adsorbed CH₃C on the N/Ti-terminated (100) surface of TiN, 1.07 nm² surface supercell by optB88-vdW//rev-vdW-DF2 (remark: not checked against measurements) => average formation energy per adsorbed species at 0.9 per square nanometre, relative to CH₄ and H₂ in the gas phase 2.94 eV, average formation energy per adsorbed species at 1.9 per square nanometre, relative to CH₄ and H₂ in the gas phase 2.94 eV, average formation energy per adsorbed species at 3.7 per square nanometre, relative to CH₄ and H₂ in the gas phase 2.92 eV, average formation energy per adsorbed species at 4.7 per square nanometre, relative to CH₄ and H₂ in the gas phase 2.94 eV, average formation energy per adsorbed species at 5.6 per square nanometre, relative to CH₄ and H₂ in the gas phase 2.94 eV, average formation energy per adsorbed species at 6.5 per square nanometre, relative to CH₄ and H₂ in the gas phase 2.99 eV
layer of N adatoms on the (111) surface of Ni, 0.85 nm² surface supercell by rev-vdW-DF2 (remark: not checked against measurements; lies above a mixture of thinner and denser layers in rev-vdW-DF2) => integral formation energy per adsorbate at 11.8 nm⁻², referred to gaseous N₂ 0.24 eV, integral formation energy per adsorbate at 17.7 nm⁻², referred to gaseous N₂ 1.21 eV
layer of adsorbed SiF on silicon-terminated TaSi₂ (101̄2), 1.53 nm² surface supercell by rev-vdW-DF2 (remark: not checked against measurements; the surface itself rearranges; at best metastable in rev-vdW-DF2) => average formation energy ΔE_form per adsorbed species at 12.4 adsorbates/nm², with gaseous HF, SiH₄ and H₂ as references -1.23 eV
Ru(0001) surface with a 2,4-pentanedionate adlayer, 1.59 nm² cell, acac: acetylacetonate by r²SCAN+rVV10//rev-vdW-DF2 (remark: not checked against measurements) => average formation energy ΔE_form per adsorbed species at 0.6 adsorbates/nm², with gaseous CH₄, H₂O and H₂ as references 3.92 eV, average formation energy ΔE_form per adsorbed species at 1.3 adsorbates/nm², with gaseous CH₄, H₂O and H₂ as references 3.94 eV, average formation energy ΔE_form per adsorbed species at 1.9 adsorbates/nm², with gaseous CH₄, H₂O and H₂ as references 3.98 eV, average formation energy ΔE_form per adsorbed species at 2.5 adsorbates/nm², with gaseous CH₄, H₂O and H₂ as references 4.17 eV, average formation energy ΔE_form per adsorbed species at 3.1 adsorbates/nm², with gaseous CH₄, H₂O and H₂ as references 4.36 eV, average formation energy ΔE_form per adsorbed species at 3.8 adsorbates/nm², with gaseous CH₄, H₂O and H₂ as references 4.67 eV
adlayer of MoCp on Mo/Si-terminated tetragonal MoSi2(110), 1.61 nm² surface supercell by optB88-vdW//rev-vdW-DF2 (remark: not checked against measurements) => adlayer formation energy per adsorbate at 0.6/nm², with bulk Mo, gaseous CH₄ and gaseous H₂ as reference states 4.94 eV, adlayer formation energy per adsorbate at 1.9/nm², with bulk Mo, gaseous CH₄ and gaseous H₂ as reference states 4.62 eV, adlayer formation energy per adsorbate at 2.5/nm², with bulk Mo, gaseous CH₄ and gaseous H₂ as reference states 4.75 eV, adlayer formation energy per adsorbate at 3.7/nm², with bulk Mo, gaseous CH₄ and gaseous H₂ as reference states 4.91 eV, adlayer formation energy per adsorbate at 4.3/nm², with bulk Mo, gaseous CH₄ and gaseous H₂ as reference states 5.01 eV
an adlayer of Me-amd on Co/Si-terminated CoSi(100), 1.17 nm² cell, Me-amd: N,N'-dimethylacetamidinate by optB88-vdW//rev-vdW-DF2 (remark: not checked against measurements; at best metastable in rev-vdW-DF2; a forced packing, past saturation) => average formation energy ΔE_form per adsorbed species at 5.1 adsorbates/nm², with gaseous CH₄, NH₃ and H₂ as references 4.42 eV
an adlayer of CHC on Si-terminated IrSi(011) (axes b < a < c), 1.57 nm² cell by optB88-vdW//rev-vdW-DF2 (remark: not checked against measurements) => average formation energy per adsorbed species at 0.6 per square nanometre, relative to CH₄ and H₂ in the gas phase 3.30 eV, average formation energy per adsorbed species at 2.5 per square nanometre, relative to CH₄ and H₂ in the gas phase 3.26 eV, average formation energy per adsorbed species at 10.2 per square nanometre, relative to CH₄ and H₂ in the gas phase 3.72 eV
NH₂ adsorbed on Ir(211), 1.09 nm² surface supercell by RPBE//rev-vdW-DF2 => average formation energy per adsorbed species at 0.9 per square nanometre, relative to NH₃ and H₂ in the gas phase -0.83 eV, average formation energy per adsorbed species at 3.7 per square nanometre, relative to NH₃ and H₂ in the gas phase -0.56 eV, average formation energy per adsorbed species at 5.5 per square nanometre, relative to NH₃ and H₂ in the gas phase -0.33 eV, average formation energy per adsorbed species at 7.3 per square nanometre, relative to NH₃ and H₂ in the gas phase -0.07 eV, average formation energy per adsorbed species at 9.1 per square nanometre, relative to NH₃ and H₂ in the gas phase 0.08 eV, average formation energy per adsorbed species at 11.0 per square nanometre, relative to NH₃ and H₂ in the gas phase 0.21 eV
Ni-terminated (100) surface of δ-phase Ni₂Si with adsorbed P atoms (lattice axes b < a < c), 1.05 nm² surface supercell by rev-vdW-DF2 (remark: not checked against measurements) => average formation energy per adsorbed species at 15.3 per square nanometre, relative to PH₃ and H₂ in the gas phase -0.59 eV
layer of atomic nitrogen adsorbed on silicon-terminated C49-TiSi₂(021) (cell axes ordered a < c < b), 1.36 nm² surface supercell by RPBE//rev-vdW-DF2 (remark: not checked against measurements; the surface itself rearranges) => integral formation energy per adsorbate at 9.6 nm⁻², referred to gaseous N₂ -0.49 eV
layer of C adatoms on the (111) surface of Rh, 1.01 nm² surface supercell by optB88-vdW//rev-vdW-DF2 (remark: a forced packing, past saturation) => average formation energy per adsorbed species at 13.9 per square nanometre, relative to CH₄ and H₂ in the gas phase 2.90 eV
SiH adlayer on the Ni/Si-terminated NiSi(010) surface (b < a < c), 1.16 nm² surface supercell by rev-vdW-DF2 (remark: not checked against measurements; a forced packing, past saturation) => average formation energy per adsorbed species at 14.7 per square nanometre, relative to SiH₄ and H₂ in the gas phase -0.22 eV